Computed values

A surface S atom (bonded to H and Zn, and to In of the adsorbate; donating an H bond to S; 0.1 Å below the adsorbate-free surface's top heavy atom; one of 2 alike) beside the adsorbed product of the step S-H* + InMe3 → S-InMe2* + CH4 on sphalerite-type ZnS(110) with one H₂S for each top-layer Zn, one third of them dissociated into SH and H (coverage = 0.82/nm2) was studied in PBEsol ΔSCF on r²SCAN+rVV10 geometries (remark: its lab check passed, but had no case like this; the surface is metastable, as it has a lower form; the product may have lower forms), where its S 2p3/2 binding energy (referenced to the vacuum level of the adsorbate-free surface, calibrated to one measured line) equals 167.07 eV and its EB(S 2p3/2) − EB(substrate S 2p3/2) equals 0.60 eV.
Within PBEsol ΔSCF on HSE06 geometries, an added S atom (bonded to 4 Al at 2.33 to 2.45 Å; 0.4 Å into the amorphous Al2O3 from the interface) at an O vacancy with added S (charge 0; 0.4 Å into the amorphous Al2O3 from the interface) in a stack of all-amorphous Al₂O₃-on-In₃GaZn₂O₈ stack (remark: atoms' shifts narrowly missed their lab check; one small model of the interface; includes a wider rearrangement of the stack) is found to have a core-level S 2p3/2 binding energy (on a scale that puts the mean O 1s line of the amorphous Al2O3 at 531 eV, calibrated to one measured line of each element) of 160.74 eV.
An S atom (bonded to O and 2 Cl) of intact adsorbed SOCl2 on a-HfO₂ functionalized with OH at 6.7 groups/nm² (coverage = 0.84/nm2) was studied in HSE06 ΔSCF on r²SCAN+rVV10 geometries (remark: its lab check passed, but had no case like this; one small patch, and a learned potential made the glass; at best metastable, as a reacted form is lower; less sure, as electrons probably drifted into a level that the hole pulls down), where its S 2p3/2 binding energy (referenced to the vacuum level of the adsorbate-free surface, calibrated to one measured line) equals 172.82 eV.
A surface S atom (bonded to Ge, and to Zn of the adsorbate; 0.1 Å below the adsorbate-free surface's top heavy atom) beside the adsorbed product of the step S-H* + ZnEt2 → S-ZnEt* + C2H6 on Ge(100)-(2×1):H,SH with one of each on every dimer and all SH along the same edge of the row (coverage = 0.78/nm2) was studied in HSE06 ΔSCF on r²SCAN+rVV10 geometries (remark: its lab check passed, but had no case like this; the product may have lower forms), where its S 2p3/2 binding energy (referenced to the vacuum level of the adsorbate-free surface, calibrated to one measured line) equals 166.02 eV.
Within HSE06 ΔSCF on r²SCAN+rVV10 geometries, an S atom (bonded to H and C, and to La of the surface) of intact adsorbed EtSH on bare hexagonal La2O3(0001) (coverage 0.83 per nm²) (remark: its lab check passed, but had no case like this; at best metastable, as a reacted form is lower; a little less sure, as it converged slowly) is found to have a S 2p3/2 binding energy (referenced to the vacuum level of the adsorbate-free surface, calibrated to one measured line) of 168.59 eV.
An S atom (bonded to C, and to Ti of the surface) of intact adsorbed COS on pristine TiN(100) (coverage = 0.86/nm2) was studied in PBEsol ΔSCF on r²SCAN+rVV10 geometries (remark: its lab check passed, but had no case like this), where its S 2p3/2 BE (vs. EF, one-point calibration to experiment) equals 161.90 eV.
An added S atom (bonded to 1 O at 1.64 Å and 2 Al at 2.35 to 2.45 Å; 5.6 Å into the amorphous Al2O3 from the interface) at an O vacancy with added S (charge +2; 5.6 Å into the amorphous Al2O3 from the interface) in a stack of all-amorphous Al₂O₃-on-InGaZnO₄ stack was studied in r²SCAN ΔSCF on HSE06 geometries (remark: atoms' shifts narrowly missed their lab check; one small model of the interface; includes a wider rearrangement of the stack; a final state kept from drawing electrons into an empty level), where its core-level S 2p3/2 binding energy (on a scale that puts the mean O 1s line of the amorphous Al2O3 at 531 eV, calibrated to one measured line of each element) equals 164.42 eV.
Within PBEsol ΔSCF on r²SCAN+rVV10 geometries, an S atom (bonded to H and C, and to Ga of the surface; donating an H bond to O) of intact adsorbed EtSH on pristine (010) facet of β-phase Ga₂O₃ (coverage = 0.73/nm2) (remark: its lab check passed, but had no case like this; the surface is metastable, as it has a lower form; at best metastable, as a reacted form is lower) is found to have a S 2p3/2 binding energy (referenced to the vacuum level of the adsorbate-free surface, calibrated to one measured line) of 169.63 eV.